First-principles data

HSE06 predicts that BaCu2Sn2Y (space group P-3m1, trigonal) (using the BaYCu2Pb2 cell parameters) has a calculated band gap of 0.00 eV.
HSE06@PBE predicts that Cl2Hg (space group Cmc21, orthorhombic) has a calculated band gap of 4.01 eV. When Cl2Hg (Pnma) is measured, the band gap is 4.4 eV.
CAM-B3LYP gives CaSe2 (space group Pnnm, orthorhombic) a calculated band gap of 5.46 eV.
PBEsol gives AlCr6Si (space group P4/mmm, tetragonal) (remark: doubtful) a calculated band gap of 0.00 eV.
BEEF-vdW gives Rh3Ti2Y2 (space group R-3m, rhombohedral) (using the Y2Hf2Rh3 cell parameters) a calculated band gap of 0.00 eV.
vdW-DF-C09 predicts that Cl6InMgTi (space group P312, trigonal) (using the InCdTiCl6 cell parameters) has a calculated band gap of 0.00 eV.
AM05 predicts that Pd2SbZr (space group P63/mmc, hexagonal) has a calculated band gap of 0.00 eV.
r²SCAN+rVV10 gives C2H12F6N6Ti (space group C2/m, monoclinic) (+1.2% isotropic strain within the (001) plane) a calculated band gap of 3.24 eV.
DD-r²SCANH predicts that CH7Ga3O (space group P-1) has a calculated band gap of 4.91 eV.
LDA gives ScSeY (space group P4/nmm, tetragonal) (-1.6% isotropic strain within the (001) plane) a calculated band gap of 0.00 eV.
HSE06 predicts that MoO4Zn2 (space group C2/c, monoclinic) (uniaxial strain ε = +1.2% along [010]) has a calculated band gap of 1.14 eV.
HSE06 predicts that AgGaLa (space group P63/mmc, hexagonal) has a calculated band gap of 0.00 eV.